Simulation summary

* CaCo4In6 (space group I-42m): r²SCAN volume 19.9 Å^3/atom
* Ba6PN2 (space group No. 2): HSE mean density of states in a window of roughly ±0.4 eV centred on E_F 0.396 states/eV per atom
* TaCu5, (101)-oriented slab, ~10 Å thick ({301} of the parent tetragonal lattice), outermost Cu replaced by Ag: HSE electron work function 4.33 eV
* Mg2Sc4Sn3Si (space group Amm2): PET-OMat-S (machine-learned potential) modulus of rigidity (Hill average) 40.85 GPa, Young's modulus (Voigt–Reuss–Hill average) 102.7 GPa, maximum zone-centre phonon frequency ω_max of the modelled cell 299.4 1/cm, mixing energy relative to MgSc2Sn2 and MgSc2Si2 in the P4/mbm structure 20.73 meV/atom, Hill-averaged Poisson ratio 0.258, polycrystalline longitudinal sound velocity 5.244 km s⁻¹
* ruthenium monoboride (space group No. 71), iron substitutional on ruthenium, x_Fe = 25%: r²SCAN unit cell dimension a 2.873 Å, cell length b 4.862 Å, lattice constant c 5.620 Å, mean dopant-site bond length (CN = 6) 2.132 Å, atomic volume change ΔΩ/Ω_0 -4.321 %
* CaRhSiN (space group No. 129), neutral vacancy on the silicon sublattice, 32-atom supercell, elemental reference states: optB86b-vdW (remark: doubtful: it includes the strain energy of another functional's geometry) defect formation enthalpy ΔH_f 5.41 eV
* In8Al, (100) film, about 10 Å thick: GAM mean density of states in a window of roughly ±0.2 eV centred on E_F 0.538 states/eV per atom
* CoAu3Al6 (space group No. 156), copper substitutional on gold (next to 7 Al), 1 out of 12: optB88-vdW mean density of states in a window of roughly ±0.4 eV centred on E_F 0.239 states/eV per atom
* SrMgAg2Zn2(11-20) surface (space group No. 164), d_slab = 9.0 Å: GGA-PBEsol E_surf 0.93 J/m²
* RbSb2Se4 (space group P-1), (110) surface, 10.6 Å film: r2SCAN+D3(BJ)-ATM electron affinity 3.12 eV
* Ir2Cu2S3O3 (space group No. 8): DFT-LDA (remark: doubtful: it includes the strain energy of another functional's geometry) formation energy per atom -0.57 eV per atom
* beta-germanium(IV) nitride, beryllium substitutional on germanium, 1 out of 18: r2SCAN+rVV10 net magnetic moment of the simulation cell (spin only) 2 μ_B, largest atomic spin magnetic moment 0.570 μ_B
* boron subphosphide (space group No. 166): GGA-PBEsol density ρ 2.622 g/cm^3, average nearest-neighbour interatomic distance 1.762 Å, unit cell dimension a 5.971 Å, lattice constant c 11.79 Å, average distance from P to its 3 nearest neighbors 1.909 Å; vs measured: density = 2.599 g/cm³ (boron carbide type, 300 K, pycnometric), a = 5.984, c = 11.85 Å (rhombohedral, hexagonal axes)
* Y5Sn3(101) surface (space group No. 140), d_slab = 10.8 Å: DFT-LDA electron work function 3.60 eV
* V8Sn (space group I4/mmm), (101) surface, 11.5 Å film: HISS (remark: doubtful: it includes the strain energy of another functional's geometry) E_surf 2.21 J/m²
* K3H2GeNO3 (space group No. 2), neutral vacancy on the nitrogen sublattice, 40 atoms/cell: GGA-PBEsol net magnetic moment of the simulation cell (spin only) 0.926 μ_B, largest atomic spin magnetic moment 0.030 μ_B
* VWMo2Si8(010) surface (space group No. 35), d_slab = 3.9 Å: r²SCAN mean density of states in a window of roughly ±0.2 eV centred on E_F 1.061 states/eV per atom
* La2Rh2Bi(100) surface (space group No. 127), d_slab = 7.7 Å: GGA-PBEsol electron work function 2.91 eV
* Ca2Al2O5 (space group Ima2), Zr substituting for Al (4-fold site), 1 in 8: DFT-LDA (remark: doubtful: it includes the strain energy of another functional's geometry) substitution energy 2.18 eV
* PbCuF4(010) surface (space group No. 12), d_slab = 11.5 Å: GGA-PBEsol (remark: doubtful: the cells may differ in a second way, such as a distortion that only some of them made, so their differences needn't come from the stated change) E_vac − E_VBM 6.86 eV
* Ta2WMo3N4 (space group P4mm): HSE mean density of states in a window of roughly ±0.4 eV centred on E_F 0.224 states/eV per atom
* Zn3Ga2Ge3N8 (space group No. 35), lead substitutional on gallium (site 1 of 2), 1 out of 4: r²SCAN substitution energy 3.85 eV
* Pb4CdSeSTe3 (space group Cm): GGA-PBEsol mixing energy relative to Pb4CdSe2Te3 and Pb4CdS2Te3 in the Cm structure 2.909 meV/atom
* HgSnSe (space group P3m1), (11-20) surface, 10.3 Å film: TASK electron affinity 3.05 eV